4H-carborundum, Ag interstitial; HSE06; closest silver–carbon distance, charge state +2 1.93 Å; closest silver–carbon distance, charge state +1 1.95 Å
cubic carbon [No. 227], Ag substitutional; r2SCAN (remark: this charge state isn't settled); closest silver–carbon distance, charge state +1 1.88 Å; distance of the Ag atom from the lattice site, charge +1 0.05 Å